First-principles data

Q: What does DFT (r2SCAN) give for Pt2FeHf [P4/mmm, no. 123]?
A: The reflectance (450 nm) is 56 %, the reflectance (550 nm) is 55 %, the reflectance (633 nm) is 57 % and the reflectance (650 nm) is 56 %.

Task: estimate the DFT (r2SCAN) result for Sc6Ag5Zn [Cmmm].
Answer: reflectance (450 nm) 39 %, reflectance (550 nm) 34 %, reflectance (633 nm) 44 % and reflectance (650 nm) 46 %

Q: What does DFT (r2SCAN) give for YNi2Al3 [P6/mmm]?
A: The reflectance (450 nm) is 48 %, the reflectance (550 nm) is 44 %, the reflectance (633 nm) is 45 % and the reflectance (650 nm) is 45 %.

Q: What does DFT (r2SCAN) give for AlAgSc2 [P4/mmm, no. 123]?
A: The reflectance (450 nm) is 48 %, the reflectance (550 nm) is 53 %, the reflectance (633 nm) is 61 % and the reflectance (650 nm) is 61 %.

Task: estimate the DFT (r2SCAN) result for PdLaAs2 [Cmcm, no. 63].
Answer: reflectance (450 nm) 45 %, reflectance (550 nm) 49 %, reflectance (633 nm) 50 % and reflectance (650 nm) 49 %

Q: What does DFT (r2SCAN) give for Pt4Ca5Li4 [I4/m, no. 87]?
A: The reflectance (450 nm) is 40 %, the reflectance (550 nm) is 48 %, the reflectance (633 nm) is 55 % and the reflectance (650 nm) is 56 %.

Task: estimate the DFT (r2SCAN) result for Y7Sn3C2 [I4/mmm].
Answer: reflectance (450 nm) 41 %, reflectance (550 nm) 45 %, reflectance (633 nm) 46 % and reflectance (650 nm) 46 %

Q: What does DFT (r2SCAN) give for Os4PrB4 [P4_2/n, no. 86]?
A: The reflectance (450 nm) is 47 %, the reflectance (550 nm) is 49 %, the reflectance (633 nm) is 49 % and the reflectance (650 nm) is 48 %.

Task: estimate the DFT (r2SCAN) result for Au4AgPtPd2 [P4/mmm, no. 123].
Answer: reflectance (450 nm) 50 %, reflectance (550 nm) 56 %, reflectance (633 nm) 63 % and reflectance (650 nm) 64 %

Task: estimate the DFT (r2SCAN) result for In3PtY4 [P4/mmm, no. 123].
Answer: reflectance (450 nm) 55 %, reflectance (550 nm) 52 %, reflectance (633 nm) 52 % and reflectance (650 nm) 51 %

Task: estimate the DFT (r2SCAN) result for Ni6Ga8Si [R-3].
Answer: reflectance (450 nm) 48 %, reflectance (550 nm) 50 %, reflectance (633 nm) 49 % and reflectance (650 nm) 48 %

Task: estimate the DFT (r2SCAN) result for HfNb2Mn [Immm].
Answer: reflectance (450 nm) 63 %, reflectance (550 nm) 61 %, reflectance (633 nm) 59 % and reflectance (650 nm) 58 %

Q: What does DFT (r2SCAN) give for Sc3NiAl3Sn2 [P-62m]?
A: The reflectance (450 nm) is 48 %, the reflectance (550 nm) is 46 %, the reflectance (633 nm) is 49 % and the reflectance (650 nm) is 51 %.

Q: What does DFT (r2SCAN) give for Ca2BaGe4 [Immm, no. 71]?
A: The reflectance (450 nm) is 43 %, the reflectance (550 nm) is 38 %, the reflectance (633 nm) is 36 % and the reflectance (650 nm) is 34 %.

Q: What does DFT (r2SCAN) give for CrMnFe2 [F-43m]?
A: The reflectance (450 nm) is 57 %, the reflectance (550 nm) is 54 %, the reflectance (633 nm) is 62 % and the reflectance (650 nm) is 62 %.

Task: estimate the DFT (r2SCAN) result for La2RuAuC [P4/mmm].
Answer: reflectance (450 nm) 45 %, reflectance (550 nm) 56 %, reflectance (633 nm) 57 % and reflectance (650 nm) 57 %

Task: estimate the DFT (r2SCAN) result for AuSb2P [Cm].
Answer: reflectance (450 nm) 68 %, reflectance (550 nm) 65 %, reflectance (633 nm) 67 % and reflectance (650 nm) 67 %

Q: What does DFT (r2SCAN) give for Pd4Ca3Ge2 [C2/m, no. 12]?
A: The reflectance (450 nm) is 39 %, the reflectance (550 nm) is 53 %, the reflectance (633 nm) is 63 % and the reflectance (650 nm) is 64 %.

Q: What does DFT (r2SCAN) give for Sn2Cu2ZrSc [P3m1, no. 156]?
A: The reflectance (450 nm) is 47 %, the reflectance (550 nm) is 50 %, the reflectance (633 nm) is 52 % and the reflectance (650 nm) is 53 %.

Q: What does DFT (r2SCAN) give for Ir5La2P3 [Ibam, no. 72]?
A: The reflectance (450 nm) is 40 %, the reflectance (550 nm) is 48 %, the reflectance (633 nm) is 51 % and the reflectance (650 nm) is 52 %.

Task: estimate the DFT (r2SCAN) result for HfPdAg [I4mm].
Answer: reflectance (450 nm) 41 %, reflectance (550 nm) 45 %, reflectance (633 nm) 41 % and reflectance (650 nm) 40 %

Q: What does DFT (r2SCAN) give for ZnNiY [Pmma, no. 51]?
A: The reflectance (450 nm) is 55 %, the reflectance (550 nm) is 56 %, the reflectance (633 nm) is 59 % and the reflectance (650 nm) is 60 %.

Q: What does DFT (r2SCAN) give for AlNi8P2 [Immm, no. 71]?
A: The reflectance (450 nm) is 47 %, the reflectance (550 nm) is 56 %, the reflectance (633 nm) is 61 % and the reflectance (650 nm) is 62 %.

Task: estimate the DFT (r2SCAN) result for Pd5Zr [C2/m, no. 12].
Answer: reflectance (450 nm) 57 %, reflectance (550 nm) 57 %, reflectance (633 nm) 56 % and reflectance (650 nm) 56 %